First-principles data

Crystal; Space group; System; Method; Remark; Result
rhombohedral Na2NiO2; R-3m, rhombohedral; -; DFT (r2SCAN); -; frequency of the lowest Γ-point optical mode (negative values denote imaginary frequencies) 58.66 cm-1
GaAl4BAs6; Cm; -; DFT (PBEsol); -; frequency of the lowest Γ-point optical mode (negative values denote imaginary frequencies) 57.99 cm-1
Mo2RhAg; Pmmm; on the lattice of Mo2RhNi; DFT (r2SCAN); -; frequency of the lowest Γ-point optical mode (negative values denote imaginary frequencies) 126.3 cm-1
orthorhombic V3Ru; Immm, orthorhombic; at the lattice parameters of Nb3Ru; DFT (r2SCAN); -; frequency of the lowest Γ-point optical mode (negative values denote imaginary frequencies) 95.29 cm-1
δ-Pd2Al3; -; +1% (11-20) biaxial strain; DFT (r2SCAN); -; frequency of the lowest Γ-point optical mode (negative values denote imaginary frequencies) 141.9 cm-1
rhombohedral ordered In0.6Al0.4P0.4Sb0.6; R3m, rhombohedral; -3% (0001) biaxial strain; DFT (PBEsol); -; frequency of the lowest Γ-point optical mode (negative values denote imaginary frequencies) 26.44 cm-1
trigonal HfSn2O6; P-31m, trigonal; at the lattice parameters of HfPt2O6; DFT (PBEsol); -; "frequency of the lowest Γ-point optical mode (negative values denote imaginary frequencies) 80.02 cm-1; ⟨ε∞⟩ 4.551; long-wavelength refractive index n∞ averaged over polarisation directions 2.133; Δn (ne − no) -0.090"
tetragonal BaAgZnGa2; I-4m2, tetragonal; -; DFT (PBEsol); -; frequency of the lowest Γ-point optical mode (negative values denote imaginary frequencies) 42.79 cm-1
monoclinic ordered Cs1.5Rb0.5AuP; Pm, monoclinic; -; SevenNet-l3i5 (machine-learned potential); -; frequency of the lowest Γ-point optical mode (negative values denote imaginary frequencies) 27.54 cm-1
IrCoNi2Si2; P4mm; -; DFT (r2SCAN); doubtful: the run may have ended in a false, metastable or unconverged electronic or spin state; frequency of the lowest Γ-point optical mode (negative values denote imaginary frequencies) -481.4 cm-1
rhombohedral gallium(II) telluride; R-3m, rhombohedral; uniaxially strained by +1.5% along [11-20], zero transverse strain; r2SCAN+D3(BJ); -; frequency of the lowest Γ-point optical mode (negative values denote imaginary frequencies) 48.21 cm-1
tetragonal ScGaAlN3; I4mm, tetragonal; at p = 7.5 GPa; DFT (r2SCAN); -; "frequency of the lowest Γ-point optical mode (negative values denote imaginary frequencies) 156.1 cm-1; average lattice thermal conductivity at 300 K 8.323 W/(m·K); lattice thermal conductivity perpendicular to the c axis at 300 K 9.442 W/(m·K); κph ∥ c at 300 K 6.083 W/(m·K); Tr(κL)/3 at 300 K with zero isotopic mass variance 8.340 W/(m·K)"
HfTiTe4; P2/m; at 3 GPa; r2SCAN+D3(BJ); -; frequency of the lowest Γ-point optical mode (negative values denote imaginary frequencies) 81.45 cm-1
orthorhombic VPd5; Cmmm, orthorhombic; -; DFT (r2SCAN); -; frequency of the lowest Γ-point optical mode (negative values denote imaginary frequencies) 118.5 cm-1
rhombohedral ordered Ba0.5Sr0.5Te; R-3m, rhombohedral; -; r2SCAN+D3(BJ)-ATM; -; "frequency of the lowest Γ-point optical mode (negative values denote imaginary frequencies) 80.75 cm-1; ⟨ε∞⟩ 5.394; long-wavelength refractive index n∞ averaged over polarisation directions 2.322; Δn (ne − no) 0.006"
trigonal In6PN4Sb; P3m1, trigonal; -; PET-MAD-S 1.6 (machine-learned potential); -; frequency of the lowest Γ-point optical mode (negative values denote imaginary frequencies) 18.13 cm-1